DFT results

amorphous InGaZn4O7 capped with amorphous HfO2, Zn atom (bonded to 4 O at 1.95 to 2.12 Å; 2.0 Å from the defect's centre; 1.5 Å into the amorphous InGaZn4O7 from the interface) at an O vacancy (charge 0; 0.6 Å into the amorphous InGaZn4O7 from the interface) in a stack / DFT-HSE06 (remark: one small model of the interface) / intrinsic-atomic-orbital (IAO) charge of Zn (ground state): 1.46 e
amorphous Al2O3 on amorphous InGaZnO4, Zn atom (bonded to 4 O at 1.94 to 2.05 Å; 2.9 Å from the defect's centre; 0.3 Å into the amorphous InGaZnO4 from the interface) at C on O's site with added H (charge +7; 2.8 Å into the amorphous InGaZnO4 from the interface) in a stack / DFT-HSE06 (remark: one small model of the interface; includes a wider rearrangement of the stack; an unsure alignment; atoms move off their sites) / intrinsic-atomic-orbital (IAO) charge of Zn (ground state): 1.58 e